Calculated properties

- GeSi7 [P3m1], biaxially strained by -0.5% in the (10-10) plane: Tersoff (force field) energy relative to the unstrained cell 0.606 meV/atom, mean in-plane stress, positive in tension -0.959 GPa